Simulation summary

Compound & Symmetry & Case & Functional & Remark & Result \\
\hline
triiron tetraoxide (Fe3O4) & Amm2, orthorhombic & substitutional rhenium on the iron site (site 1 of 2), sublattice concentration 1/18 & PBEsol & doubtful: it relaxed to a cell whose proportions differ from the given one's by over 8% & ΔE_sub 1.23 eV \\
ordered In0.4Al0.6P0.4As0.6 & C2, monoclinic & neutral arsenic-on-aluminum antisite (site 2 of 2), 30-atom host supercell & HSE06 & - & computed maximum bandgap in the neighbourhood of the Fermi energy 0.962 eV; computed gap between the highest occupied and lowest unoccupied levels 0.962 eV \\
cadmium(II) selenide (CdSe) & Fm-3m, cubic & - & PBEsol & - & cell parameter a 5.640 Å \\
(001)-oriented Ti3Rh surface & Cmcm, orthorhombic & thickness t = 4.4 Å & r2SCAN+SOC & doubtful: it includes the strain energy of another functional's geometry & γ_surf 2.11 J/m^2 \\
Y2NiPdSi & Cm & - & PBEsol & - & V/N 18.4 A^3/atom \\
Pb7S2Se5 & C2/m, monoclinic & neutral lead vacancy (site 1 of 4), 42 atoms per supercell, pure elements as reference & PET-OMAD-S (machine-learned potential) & - & defect formation enthalpy ΔHf 1.43 eV \\
Al5GaAsP5 & R3, rhombohedral & - & PBEsol & - & hole effective mass mh* harmonically averaged over directions 0.396 mₑ; median optical transition energy 4.530 eV; alloy formation enthalpy from the R3 parent compounds Ga6AsP5 and Al6AsP5 3.741 meV atom⁻¹ \\
CaZnGe & P63/mmc, hexagonal & substitutional nickel on the zinc site, sublattice concentration 1/8 & LDA & - & mean density of states in a window of roughly ±0.4 eV centred on EF 0.364 states/eV per atom \\
(100)-oriented Cs2ZrCl4Br2 surface & C2/m, monoclinic & thickness t = 12.8 Å & HSE06 & - & γ_surf 0.08 J/m^2 \\
W2Au10ZnPd3 & Amm2, orthorhombic & - & PBEsol & - & enthalpy of formation 0.12 eV/atom \\
RuIrO4 & Cmmm, orthorhombic & neutral oxygen vacancy (next to 2 Ir and 1 Ru), 24-atom host supercell & optB86b-vdW & - & mean density of states in a window of roughly ±0.4 eV centred on EF 0.559 states/eV per atom \\
Fr2HgF2Cl2 & I4/mmm & (100) surface, 9.9 Å film & optPBE-vdW & - & electron affinity 3.18 eV \\
Ba3CrO5 & I4/mcm, tetragonal & neutral chromium vacancy, 36-atom host supercell & r2SCAN+rVV10 & - & total magnetization of the cell 2 μ_B; maximum spin magnetic moment on a single atom 0.828 μ_B \\
LiF2H & P63/mmc & neutral F vacancy, 32-atom cell & HSE06 & - & mean outward relaxation of the nearest neighbours around the defect -0.567 Å; maximum host-atom displacement 0.567 Å \\
ZrNbTa2SiGe & Imm2 & - & MACE-MPA-0 (machine-learned potential) & - & V/N 17.8 A^3/atom \\
FePt4Ni7 & P-1 & - & PBEsol & without LO-TO splitting & top zone-centre optical mode 274 cm^-1 \\
(101)-oriented SrCa2Au3 surface & P4/mmm, tetragonal & thickness t = 3.4 Å & r2SCAN+SOC & - & work function φ 3.04 eV \\
Hf2TaSn2Se10 & C2/m & sheet, 1 layer & PBEsol & - & work function φ 5.44 eV \\
In5Ga2P3As4 & Cm, monoclinic & neutral arsenic vacancy (site 2 of 4), 42 atoms per supercell, pure elements as reference & HSE06 & doubtful: it includes the strain energy of another functional's geometry & defect formation enthalpy ΔHf 2.89 eV \\
SrGeP2O8 & C2/c & neutral H interstitial, 48-atom cell, from the pure elements & MS-B86bl & doubtful: it includes the strain energy of another functional's geometry & defect formation enthalpy ΔHf 2.38 eV \\
Cd3SeTe2 & P-4m2, tetragonal & substitutional sulfur on the tellurium site (site 2 of 3), sublattice concentration 1/8 & r2SCAN & - & ΔE_sub -0.41 eV \\
Sc2Ni3Ge & P63/mmc, hexagonal & - & PBEsol & - & V/N 13.8 A^3/atom \\
avogadrite (KBF4) & Pnma & (001) surface, 10.5 Å film & r2SCAN+rVV10 & - & ionization energy 9.32 eV \\
(100)-oriented BeCd3Te4 surface & I-42m, tetragonal & thickness t = 6.3 Å & r2SCAN & - & computed direct band gap 0.850 eV \\